CaF2 (space group P42/mnm)
functional: sX-LDA
computed minimum vertical band gap: 8.925 eV
experiment: CaF2 (fluorite, Fm-3m): smallest direct gap = 11.7 eV (single crystal, Γ15-Γ1 interband transition, above exciton peak, reflection spectra)

BaIn2Ga2 (space group I4/mmm), +2.4% biaxial strain in the (110) plane
functional: r2SCAN+D3(BJ)
computed Eg: 0.00 eV

rhombohedral TiTaMo2O6 (space group R3), in the TiVMo2O6 lattice
functional: WC
electronic density of states near the Fermi level (within about 0.2 eV): 0.687 states/eV per atom

tetragonal MnIr2Al3 (space group P4/mmm)
functional: PET-OMat-S (machine-learned potential)
formation energy per atom: -0.73 eV/atom

orthorhombic As2Te5 (space group Fdd2)
functional: optPBE-vdW
remark: doubtful: it relaxed to a cell whose proportions differ from the given one's by over 8%
computed Eg: 0.61 eV

tetragonal V2Pt3Zn (space group P4/mmm), under uniaxial strain of +1.5% in the [001] direction
functional: DFT (r2SCAN)
computed Eg: 0.00 eV

calcite CaCO3 (space group R-3c), +2.25% (10-10) biaxial strain, out-of-plane dimension fixed
functional: DFT (LDA)
E(ε) − E(0): 7.263 meV per atom
mean biaxial stress (tension positive): 4.211 GPa

tetragonal VRhZn (space group P4/nmm), -3% (001) biaxial strain
functional: DFT (r2SCAN)
remark: without LO-TO splitting
highest-frequency Γ mode without LO–TO splitting: 354 cm⁻¹